MgO (space group Fm-3m), Cr on Mg's site, in its lowest form at each charge
functional: r2SCAN
remark: not checked against measurements
V_rel (q = +2, EF = VBM): 1.2 Å³
relaxation volume ΔV_rel of the +2 charge state, Fermi energy at the conduction band edge: 20.8 Å³

Al5W in the amorphous state, melt-quench model
functional: PBEsol
remark: a learned potential made the glass
shortest W–W distance: 2.55 angstrom
shortest d(W–Al): 2.53 angstrom
shortest Al–Al distance: 2.48 angstrom

gaseous WCl3Br⁻, anion of: bromotrichlorotungsten
functional: ωB97M-V//ωB97X-D3(BJ)
spin multiplicity of the lowest electronic state: 4

sapphire (aluminum(III) oxide), C-O pair (C(Al)–O(i)), charge +1, C1 symmetry, local vibrational mode: the 2nd highest of 4, shared by the defect's C and O
functional: r2SCAN
remark: its lab check passed, but had no case like this
change in harmonic wavenumber when the defect's carbon-12 atom is replaced by carbon-13: -29.5 cm⁻¹
harmonic ¹⁶O → ¹⁸O isotope shift for the defect O atom: -8.6 cm⁻¹

a 4-atom Au cluster on Cu(111), lowest heaped or upright form
functional: r2SCAN+rVV10
shortest Au-Au bond length in the cluster: 2.66 angstrom
shortest distance to a surface Cu atom: 2.48 angstrom
net Bader charge of the cluster: -0.88 e
μ_spin(cluster), Hirshfeld: 0.0 μB
adhesion energy of the cluster to the support, without cluster relaxation energy (positive = attractive): 8.13 eV

amorphous gallium zinc oxide (Ga:Zn = 1:2 in atomic ratio) with interstitial oxygen, site whose q = 0 relaxed structure is a peroxide, cation distances 1.95 Å (Ga), 2.07 Å (Zn) and 2.25 Å (Zn) for one O, 2.07 and 2.09 Å (both Zn) for the other, n-type limit with EF at the CBM, ½O2 reservoir
functional: HSE06
remark: a learned potential made the glass; not checked against measurements, and a related check on crystals missed; one site in one model
energy of formation for charge state 0: 0.80 eV
energy of formation for charge state -2: -2.23 eV

Ru(CH3NC(CH3)NCH2) adsorbed on Ru(10-15)
functional: RPBE//rev-vdW-DF2
remark: the same calculation in rev-vdW-DF2 missed its lab check
formation energy (reference phases: Ru(s), CH4(g), NH3(g), H2(g)): 4.68 eV

scandium trialuminide (space group Pm-3m), Rh diffusing by the vacancy mechanism, substitutional on the Al site, paired with V_Al
functional: PBEsol on r2SCAN geometries
remark: the same calculation in r2SCAN missed its lab check
Ea for diffusion at constant cv: 1.78 eV

gas-phase ion-pair formation e⁻ + NHEt → C2H5⁺ + NH⁻ + e⁻, parent molecule: ethylaminyl radical
functional: PBE0-D3(BJ)//ωB97X-D3(BJ)
remark: not checked against measurements
0 K thermochemical limit for the reaction: 11.28 eV

a-SiO2 with a surface OH coverage of 4.1 per nm², reaction [C2H3O2]* + Hf(OiPr)4 → OiPr* + [C2H3O2]Hf(OiPr)3 (Hf(OiPr)4 = tetraisopropoxohafnium) at a full inhibitor layer of acetic acid (bound by AcOH + OH* → C2H3O2* + H2O; 3.4 per nm²), 1.45 nm² slab cell, gas phase at 10 Pa
functional: transition-state theory on ωB97M-V//r2SCAN+rVV10
remark: not checked against measurements; an unconfirmed saddle; one patch of a glass that a learned potential made; the slab has a lower form; with estimated vibrations
common logarithm of the forward reaction rate coefficient (per second, from the adsorbed state) at 250 °C: 5.5

polar orthorhombic (Pca21) HfO2 with Al on 6.25% of the cation sites, Ce on 3.12% of the cation sites and compensating vacancies on 1.56% of the O sites, stress-free, one quasi-random Hf29Al2CeO63 cell, uniform polarization reversal through the tetragonal structure
functional: r2SCAN
remark: not checked against measurements; the tetragonal structure is distorted
ferroelectric switching barrier: 44.5 meV per formula unit
energy of the switched state relative to the initial state, with the dopant sites unchanged: 16.8 meV per formula unit
Ps = ΔP/2 along the c axis: 43.5 μC/cm2

the gas-phase protolysis MoCl5 + H2O2 → Mo(OOH)Cl4 + HCl
functional: ωB97X-D3(BJ)
activation entropy ΔS‡ at 298 K and 1 bar for the doublet pathway from isolated reactants: -169.7 J/(mol K)
ΔZPE‡ (doublet, relative to separated reactants): -9.3 kJ mol⁻¹

MoO2I2 adsorbed on C-precovered Mo(110) with 8.9 C atoms per nm², A = 1.12 nm²
functional: RPBE//rev-vdW-DF2
remark: the same calculation in rev-vdW-DF2 missed its lab check on clean surfaces; the surface itself rearranges; the layer rearranges into a higher form than its reference, and a lower one may exist; it may split as it lands; the layer has a lower arrangement that the search missed; may include a further rebuilding of the surface
adsorption energy (negative values indicate binding): -4.48 eV

an interstitial H2 molecule in amorphous InGaZnO4 of low density (5.24 g/cm³), mean over sites beside voids
functional: DD-PBE0 + transition-state theory with r2SCAN prefactors
remark: a learned potential made the glass; not checked against measurements
log10 k for the minimum-barrier hop of H2 to a new site (k in s⁻¹), q = 0, at 100 °C: -1.9
log10 k for the minimum-barrier hop of H2 to a new site (k in s⁻¹), q = 0, at 250 °C: 1.9
log10 k for the minimum-barrier hop of H2 to a new site (k in s⁻¹), q = 0, at 400 °C: 4.0

W(C2H4)Cl4* fragmentation step giving WCl4* + C2H4* on an W(110) slab
functional: optB88-vdW//rev-vdW-DF2
remark: the same calculation in rev-vdW-DF2 missed its lab check
activation energy from the adsorbed reactant: 0.58 eV

gallium mononitride, Al-vacancy pair (AlGa–VGa), charge 0, spin 3/2, about Cs symmetry, nucleus: Ga with 4 N at 1.92 to 1.96 Å, 1.92 Å from the atom with the most spin, mean of 2 alike, the lower in isotropic coupling's size of 2 such
functional: r2SCAN on HSE06 geometries
remark: the isotropic part lacks core polarization; in a test radical the isotropic part was over 25% off the all-electron value
⁶⁹Ga isotropic hyperfine coupling: -31.6 MHz
axial hyperfine coupling constant b of ⁶⁹Ga (with A∥ = a + 2b): -0.34 MHz